Calculated properties

1. PdIn4 [#123]: r2SCAN (remark: metallic, and in good metals electrons carry most of the heat) Pugh's ductility index (B/G) 4.23, longitudinal elastic wave velocity (v_l) 3.20 km s⁻¹, shear-wave speed c_s 1.36 km s⁻¹, average speed of sound 1.53 km s⁻¹, Debye characteristic temperature 157 K, minimum phonon thermal conductivity 0.39 W m-1 K-1
2. Ca3Cu2Ge3 [#63]: r2SCAN (remark: metallic, and in good metals electrons carry most of the heat) Pugh's ductility index (B/G) 1.46, longitudinal elastic wave velocity (v_l) 5.10 km s⁻¹, shear-wave speed c_s 3.05 km s⁻¹, average speed of sound 3.38 km s⁻¹, Debye characteristic temperature 368 K, minimum phonon thermal conductivity 0.84 W m-1 K-1
3. ZnCo2SbO6 [#1]: r2SCAN+U Pugh's ductility index (B/G) 3.01, longitudinal elastic wave velocity (v_l) 6.24 km s⁻¹, shear-wave speed c_s 2.99 km s⁻¹, average speed of sound 3.37 km s⁻¹, Debye characteristic temperature 456 K, minimum phonon thermal conductivity 1.4 W m-1 K-1
4. C8H2O4Cl4 [#14]: r2SCAN+rVV10 Pugh's ductility index (B/G) 1.45, longitudinal elastic wave velocity (v_l) 3.50 km s⁻¹, shear-wave speed c_s 2.10 km s⁻¹, average speed of sound 2.32 km s⁻¹, Debye characteristic temperature 290 K, minimum phonon thermal conductivity 0.76 W m-1 K-1
5. BeSnAsP [#24]: r2SCAN Pugh's ductility index (B/G) 1.45, longitudinal elastic wave velocity (v_l) 5.52 km s⁻¹, shear-wave speed c_s 3.31 km s⁻¹, average speed of sound 3.66 km s⁻¹, Debye characteristic temperature 395 K, minimum phonon thermal conductivity 0.89 W m-1 K-1
6. La2Ni2O5 [#84]: r2SCAN+U Pugh's ductility index (B/G) 2.33, longitudinal elastic wave velocity (v_l) 5.87 km s⁻¹, shear-wave speed c_s 3.07 km s⁻¹, average speed of sound 3.43 km s⁻¹, Debye characteristic temperature 433 K, minimum phonon thermal conductivity 1.2 W m-1 K-1
7. Sr5Zn3 [#140]: r2SCAN (remark: metallic, and in good metals electrons carry most of the heat) Pugh's ductility index (B/G) 1.92, longitudinal elastic wave velocity (v_l) 3.18 km s⁻¹, shear-wave speed c_s 1.76 km s⁻¹, average speed of sound 1.96 km s⁻¹, Debye characteristic temperature 177 K, minimum phonon thermal conductivity 0.34 W m-1 K-1
8. Y2Pt2Ag [#127]: r2SCAN (remark: metallic, and in good metals electrons carry most of the heat) Pugh's ductility index (B/G) 2.99, longitudinal elastic wave velocity (v_l) 3.82 km s⁻¹, shear-wave speed c_s 1.84 km s⁻¹, average speed of sound 2.07 km s⁻¹, Debye characteristic temperature 221 K, minimum phonon thermal conductivity 0.54 W m-1 K-1